Calculated properties

- WCs<sub>2</sub>O<sub>3</sub> (#190): r²SCAN wavenumber of the lowest-lying optical phonon at the Brillouin zone centre (negative if imaginary) 33.30 cm⁻¹
- AgNa2Cl3 (P-3m1): PBEsol wavenumber of the lowest-lying optical phonon at the Brillouin zone centre (negative if imaginary) 66.33 cm⁻¹, mean clamped-ion dielectric constant 3.208, n<sub>avg</sub> (long-wavelength limit, mean over directions) 1.791, n<sub>e</sub> − n<sub>o</sub> -0.070
- Ce2SnO (P4/nmm): SevenNet-0 (machine-learned potential) wavenumber of the lowest-lying optical phonon at the Brillouin zone centre (negative if imaginary) 39.04 cm⁻¹
- ordered Sc<sub>0.625</sub>Ga<sub>0.375</sub>N (#65): PET-OMat-S (machine-learned potential) wavenumber of the lowest-lying optical phonon at the Brillouin zone centre (negative if imaginary) 59.00 cm⁻¹